Task: estimate the r2SCAN result for the (100) surface of TaCoNi in I4mm (4.7 Å film).
Answer: theoretical band gap 0.0 eV